Computed values

[PBEsol] SnGeSi₂O₈ in #1: formation enthalpy = -2.20 eV atom⁻¹
[revPBE] hafnium ditelluride (HfTe₂) in #164 (remark: doubtful: it includes the strain energy of another functional's geometry): formation enthalpy = -0.80 eV atom⁻¹
[SevenNet-0+D3(BJ) (machine-learned potential)] Bi₂ScSbSe₂Te₄ in #6, 2D form, layer count 1: formation enthalpy = -0.42 eV atom⁻¹
[r2SCAN] Ti₃N₂ in #167: formation enthalpy = -1.65 eV atom⁻¹
[LDA] ZrTiTe₂P, 2D form (remark: doubtful: it includes the strain energy of another functional's geometry): formation enthalpy = -1.01 eV atom⁻¹
[PBE] CdHgSSe in #156: formation enthalpy = -0.41 eV atom⁻¹
[PET-MAD-S 1.6+D3(BJ) (machine-learned potential)] ordered GaSe₀.₅S₀.₅ in #12: formation enthalpy = -0.76 eV atom⁻¹
[r2SCAN] RuSeTe in #31 (remark: doubtful: it includes the strain energy of another functional's geometry): formation enthalpy = -0.44 eV atom⁻¹
[AM05] Li₉Sb₂As in #63: formation enthalpy = -0.62 eV atom⁻¹
[r²SCAN+rVV10] TiSnSe₄ in #11 (remark: doubtful: it includes the strain energy of another functional's geometry): formation enthalpy = -0.84 eV atom⁻¹
[SevenNet-l3i5+D3(BJ) (machine-learned potential)] tetragonal strontium hafnate: formation enthalpy = -3.49 eV atom⁻¹ [experimental value: SrHfO3 (monoclinic): formation enthalpy = -1783.6 kJ/mol, or -3.6972 eV/atom (298 K)]
[PBE] Y₂Al₃GaN₆ in #1 (remark: doubtful: it includes the strain energy of another functional's geometry): formation enthalpy = -1.21 eV atom⁻¹
[PBE+D3(BJ)] ordered WSe₁.₅Te₀.₅ in #12, 2D form, layer count 1: formation enthalpy = -0.30 eV atom⁻¹
[MACE-MPA-0 (machine-learned potential)] SnPt₂Se₆, 2D form: formation enthalpy = -0.36 eV atom⁻¹
[LDA] KCo₂In₉ in #191: formation enthalpy = -0.12 eV atom⁻¹
[PBEsol] Ag₂HgSiTe₄ in #121: formation enthalpy = -0.06 eV atom⁻¹